{"compound": "hexagonal Ca3PtAl3Ge2", "space_group": "P-62m, no. 189", "method": "PBEsol+SOC", "superconducting Tc (mu* = 0.10) [K]": 0.00, "superconducting Tc (mu* = 0.16) [K]": 0.00}
{"compound": "Mg3InGaO6", "space_group": "R3m", "method": "r2SCAN meta-GGA", "remark": "without LO-TO splitting", "highest-frequency Γ mode without LO–TO splitting [cm-1]": 699}
{"compound": "cubic scandium digermanate", "space_group": "Fd-3m, no. 227", "method": "r2SCAN meta-GGA", "directionally averaged high-frequency permittivity": 4.40}
{"compound": "orthorhombic tantalum monoboride", "space_group": "Cmcm, no. 63", "system": "at 600 kelvin", "method": "r2SCAN meta-GGA", "third-order force as a percentage of the second-order force for classical thermal displacements": 13, "100 × τ_4ph⁻¹/τ_total⁻¹ for heat-carrying modes": 24, "tunnelling contribution as a percentage of thermal conductivity": 0.00}
{"compound": "triclinic SrAg2SiSe3S", "space_group": "P1, no. 1", "method": "r2SCAN+rVV10", "mean onsite force constant of the silver atoms [N/m]": 53, "mean onsite force constant of the strontium atoms [N/m]": 45, "mean onsite force constant of the silicon atoms [N/m]": 258, "mean onsite force constant of the selenium atoms [N/m]": 122, "mean onsite force constant of the sulfur atoms [N/m]": 132}
{"compound": "orthorhombic Ca2MgBiSb", "space_group": "Cmc2_1, no. 36", "method": "r2SCAN+rVV10", "mean onsite force constant of the calcium atoms [N/m]": 58, "mean onsite force constant of the magnesium atoms [N/m]": 75, "mean onsite force constant of the bismuth atoms [N/m]": 80, "mean onsite force constant of the antimony atoms [N/m]": 89}
{"compound": "C10H24BrN2NaO5", "space_group": "C2", "system": "holes", "method": "HSE06+SOC", "remark": "The holes are so heavy that they may hop rather than move in bands, which the calculation assumes", "thermopower S with 1e+18 carriers/cm³ at 600 K [μV K⁻¹]": 792, "thermopower S with 1e+19 carriers/cm³ at 600 K [μV K⁻¹]": 594, "thermopower S with 1e+20 carriers/cm³ at 600 K [μV K⁻¹]": 395, "thermopower S with 1e+21 carriers/cm³ at 600 K [μV K⁻¹]": 191}
{"compound": "orthorhombic HgP2", "space_group": "Pna2_1, no. 33", "method": "r2SCAN meta-GGA", "high-frequency edge of the phonon DOS [cm-1]": 464, "highest zone-center longitudinal optical phonon frequency [cm-1]": 464, "mean vibrational frequency [cm-1]": 222, "T_D derived from the average phonon frequency [K]": 425, "largest gap in the vibrational density of states (VDOS) [cm-1]": 70, "zero-point vibrational energy (ZPVE) [meV/atom]": 41.2}